DFT results

Crystal, Space group, Case, Method, Remark, Result, expt.
orthorhombic VMnBa2O6, No. 25, under biaxial strain of -1.5% in the (001) plane, DFT-PBEsol, -, calculated energy gap 0.0 eV, -
high-temperature clinoenstatite (MgSiO3), -, "+1% [100] uniaxial strain, lateral dimensions fixed", DFT-PBE, -, average nearest-neighbor distance 1.713 angstrom; shortest O nearest-neighbour distance 1.610 angstrom; longest center-to-vertex distance in the O coordination polyhedron 1.683 angstrom, -
InGaN2, P3m1, -3% uniaxial strain along [11-20], PBE+D3, -, total energy per atom referenced to zero strain 7.307 meV per atom; axial stress under uniaxial loading (tensile positive) -5.573 GPa, -
triclinic ordered Sn0.25Ge0.25Si0.5O2, No. 1, under biaxial strain of +0.5% in the (001) plane, HSE06@PBE, -, calculated energy gap 4.9 eV, -
CoFe2O4, Fd-3m, +1.5% biaxial strain in the (001) plane, DFT-PBEsol, -, average DOS within approximately ±0.4 eV of the Fermi level 0.815 states/eV per atom; spin polarization around the Fermi energy -91.40 %; maximum atom-resolved spin moment 2.207 μ_B; total energy per atom referenced to zero strain 2.346 meV per atom; average of the two in-plane principal stresses (tension taken as positive) 2.883 GPa, -
hexagonal V2RbCs2F9, No. 194, -, PBE+U, -, ΔH_f -3.2 eV per atom, -
InTe, -, sheet, DFT-PBE, -, in-plane ⟨Y_2D⟩ 18.90 N/m, -
Zr3C2, P63/mmc, -, vdW-DF-cx, doubtful: it includes the strain energy of another functional's geometry, ΔH_f -0.8 eV per atom, -
rhombohedral Sn2Fe3, No. 166, -, PET-OMat-S (machine-learned potential), -, ΔH_f 0.0 eV per atom, -
Sr2La2Cr4O11, Cmmm, -, DFT-r2SCAN, -, magnetic moment per atom 0.0 Bohr magnetons per atom, -
SnGe4Te5, Cm, -, HSE06@PBE, -, calculated energy gap 0.6 eV, -
rhombohedral CdGePAs, No. 160, uniaxial [0001] strain of -2%, DFT-PBEsol, -, mean lateral strain ε_lat 0.645 %, -
tetragonal ordered PbSn0.5Ge0.5F4, No. 99, -, r²SCAN+rVV10, doubtful, electron effective mass m* 1.12 m_0, -
rock-salt NbC, Fm-3m, on the lattice of NbN, DFT-PBE, -, average DOS within approximately ±0.2 eV of the Fermi level 0.354 states/eV per atom; mean Fermi velocity ⟨v_F⟩ 8.308 10⁵ m/s, -
PMnO3, P4mm, at 5 GPa, CHGNet 0.3.0 (machine-learned potential), doubtful: it relaxed to a cell whose proportions differ from the given one's by over 8%, cell volume per atom 11 A^3/atom, -
Au, -, -, DFT-r2SCAN, -, K_0 155 GPa, bulk modulus 171 GPa (isothermal)